{"formula": "Sc5IrNi4", "sg": "P4/mmm", "case": "(110) surface, 4.4 Å film", "xc": "HSE06", "remark": "doubtful: it includes the strain energy of another functional's geometry", "surface energy per unit area [J/m2]": 1.37}
{"formula": "Ba3Ga2Si4(001) slab", "sg": "C2/m", "case": "8.8 Å slab", "xc": "SOGGA", "average DOS within approximately ±0.2 eV of the Fermi level [states/eV per atom]": 0.305}
{"formula": "Sr3Pd4Sn7", "sg": "P-1", "case": "neutral tin vacancy (5-fold site), supercell of 28 atoms", "xc": "HSE06", "average DOS within approximately ±0.4 eV of the Fermi level [states/eV per atom]": 0.368}
{"formula": "Be2ZnSe3(010) slab", "sg": "Cc", "case": "5.6 Å slab", "xc": "HSEsol", "E_vac − E_VBM [eV]": 6.49}